First-principles data

tetragonal CeSi2 (space group I41/amd, tetragonal) by PBEsol → density of states within about 0.4 eV of the Fermi level 2.002 states/eV per atom
Cu2ZnO3 (space group Pmmn) by PBEsol+DMFT → largest lasting moment of a d shell in the paramagnet 0.848 μB, largest instantaneous moment of a d shell 0.937 μB
CuAl4 (space group I4/mmm), (110) surface, 8.0 Å film by r²SCAN → work function 4.46 eV
cubic Zr6AuSn (space group Pm-3, cubic), point defect Sn(Zr)⁰, 32-atom host supercell, chemical potentials taken from the elemental phases by MACE-MPA-0 (machine-learned potential) → formation energy 0.07 eV
cubic WRu2Al (space group Fm-3m, cubic), (110) surface plane, film 10.7 angstroms in thickness by r²SCAN → density of states within about 0.2 eV of the Fermi level 0.526 states/eV per atom
rhombohedral NaIrS2 (space group R-3m, rhombohedral), point defect Na(Ir)⁰, 28-atom host supercell, chemical potentials taken from the elemental phases by rev-vdW-DF2 (remark: doubtful: it includes the strain energy of another functional's geometry) → formation energy -0.34 eV
monoclinic La2Pt2NiPd7 (space group C2/m, monoclinic) by PBEsol → longitudinal speed of sound in a polycrystal 4.564 km/s, transverse speed of sound in a polycrystal 2.287 km/s, elastic Debye temperature 293.8 K
TiNbZn4 (space group F-43m), Ga substituting for Zn, 1 in 16 by r²SCAN → density of states within about 0.4 eV of the Fermi level 0.872 states/eV per atom
monoclinic Sn3Si3CGe5 (space group Cm, monoclinic), point defect Vac(Sn)⁰ (next to 1 C), 36-atom host supercell, chemical potentials taken from the elemental phases by PET-OMat-S (machine-learned potential) → formation energy 2.02 eV
Ta2NbAsP2, (010) slab, ~15 Å slab cut parallel to {10-10} of the hexagonal parent structure, with V occupying the outermost Ta sites by r²SCAN → density of states within about 0.2 eV of the Fermi level 0.295 states/eV per atom, spin polarisation near the Fermi level 63.63 %, largest spin moment on one atom 1.882 μB
hexagonal HfPdSn (space group P63mc, hexagonal), point defect Vac(Pd)⁰, 36-atom host supercell, chemical potentials taken from the elemental phases by r2SCAN+SOC (remark: doubtful: it includes the strain energy of another functional's geometry) → formation energy 1.95 eV
4H-GeC, point defect Vac(Ge)⁰ (site 1 of 2), periodic cell with 32 atoms by B1WC → calculated widest gap near the Fermi level 0.865 eV, calculated gap between filled and empty levels 0.000 eV
rhombohedral ZnGeN2 (space group R3m, rhombohedral), point defect Vac(Ge)⁰, 28-atom host supercell, chemical potentials taken from the elemental phases by r²SCAN → formation energy 4.60 eV
cubic Ba3SiO5 (space group P-43m, cubic), point defect Bi(Si), 1-in-4 replacement by OFR2 → net spin moment of the cell 1 μB, largest spin moment on one atom 0.170 μB
Zr4Ti3SnO16 (space group Pmm2) by PBEsol (remark: doubtful: the cell and its end members may not have kept one structure) → energy of mixing from ZrTiO4 and ZrSnO4 in the Pmma structure 2.669 meV/atom
marcasite-type RuN2, point defect In(Ru), 1-in-8 replacement by r²SCAN → substitution energy 0.80 eV
tetragonal Ba2MgAu (space group P4/mmm, tetragonal), (110) surface plane, film 5.7 angstroms in thickness by PBEsol → work function 2.28 eV
monoclinic Pd5Ag2CuAuSn3 (space group Cm, monoclinic) by PBEsol → bulk modulus 135 GPa
tetragonal CdHg4Se4Te (space group I-4m2, tetragonal), (100) surface plane, film 4.4 angstroms in thickness by r²SCAN → mean distance to the nearest neighbour 2.614 Å, distance between the film's outermost nuclei 3.085 Å, shortest distance between two atoms 2.586 Å
cubic Ca4Po3Te (space group Pm-3m, cubic) by r²SCAN → hole mass (harmonic mean over directions) 0.284 m_e, shear modulus (Hill average) 23.78 GPa, Young's modulus (Hill average) 58.57 GPa, energy of mixing from CaPo and CaTe in the Fm-3m structure 3.717 meV/atom, Poisson's ratio (Hill average) 0.232, longitudinal speed of sound in a polycrystal 3.512 km/s
orthorhombic ZrNb2VN4 (space group Imm2, orthorhombic) by MACE-MPA-0 (machine-learned potential) (remark: without LO-TO splitting) → highest zone-center phonon frequency 604 cm⁻¹
rhombohedral LaZrN2 (space group R-3m, rhombohedral), point defect Vac(N)⁰, 28-atom host supercell, chemical potentials taken from the elemental phases by PBEsol → formation energy 3.44 eV
Al6BAs7 (space group R3m), Si substituting for B, 1 in 4 by HSE06 (remark: doubtful: it includes the strain energy of another functional's geometry) → substitution energy -1.01 eV
tetragonal Cd2Sn2S3Te (space group P4mm, tetragonal) by r²SCAN → density of states within about 0.4 eV of the Fermi level 0.122 states/eV per atom